First-principles data

Compound; Case; Theory; Mean length of its O-Al bonds to the surface (before the kick) [Å]; net Bader charge of the kicked oxygen atom prior to recoil [e]; Mean Bader charge on the bonded Al neighbors before the kick [e]
bare α-Al2O3(0001); recoil ejection of O from the surface, kick along the outward normal to the O atom, which has 3 O-Al bonds to the surface and lies 0.14 Å below the highest atom, 1.37 nm² cell at 0 K; DFT-r2SCAN; 1.79; -1.64; 2.49